r2SCAN+rVV10 run on LaAcIn₂Se₄ (space group P2/m, #10) finished: mean Bader charge on lanthanum atoms = 1.83 e, mean Bader charge on indium atoms = 0.61 e, mean Bader charge on actinium atoms = 1.97 e, mean Bader charge on selenium atoms = -1.25 e
r2SCAN run on La₂NiGe (space group Pnma, #62) finished: mean Bader charge on lanthanum atoms = 1.26 e, mean Bader charge on nickel atoms = -0.86 e, mean Bader charge on germanium atoms = -1.65 e